Calculated properties

When the complex formed by a N substitutional on O and a Hf substitutional on Si in α-quartz silicon(IV) oxide (charge +2, spin 1/2, about C1 symmetry, nucleus: Si with 3 O at 1.58 to 1.70 Å and 1 N at 1.80 Å, 1.8 Å from the atom with the most spin) is calculated with PBEsol on HSE06 geometries, the local spin population from Voronoi analysis is 0.012 electrons.

We ran RPBE on elemental ruthenium (Fm-3m) (under a constant hydrostatic pressure of 4 GPa, in shear on (111) along [11-2], other stresses relaxed, stress and strain counted from the hydrostatic state) and found that its true (Cauchy) shear stress when sheared by 1.4% is 2.00 GPa, its true (Cauchy) shear stress when sheared by 3.5% is 4.89 GPa and its true (Cauchy) shear stress when sheared by 7% is 9.84 GPa.

We ran r2SCAN on HSE06 geometries on the complex formed by an O vacancy and a B substitutional on Mg in magnesium monoxide (Fm-3m) (charge 0, spin 1/2, about Cs symmetry, nucleus: B with 2 O at 1.50 Å and 3 Mg at 2.48 to 2.51 Å, part of the defect and with the most spin) (remark: in a test radical the isotropic part was over 25% off the all-electron value) and found that its ¹¹B Fermi contact term A_iso is 629 MHz and its dipolar hyperfine coupling T of ¹¹B (A∥ = a_iso + 2T) is 31.3 MHz.

When a Pd substitutional on Zn in ordered ZnSe0.25S0.75 (P-43m) (an ordered alloy) is calculated with r2SCAN with HSE06 band edges (remark: less sure for a partly filled d or f shell; the host's gap may be too narrow), the (0/+) defect level above the top of the valence band is 0.64 eV, the (0/+) defect level below the bottom of the conduction band is 2.39 eV, the (−/0) defect level above the top of the valence band is 1.59 eV, the (−/0) defect level below the bottom of the conduction band is 1.45 eV, the (2−/−) defect level above the top of the valence band is 2.59 eV and the (2−/−) defect level below the bottom of the conduction band is 0.44 eV.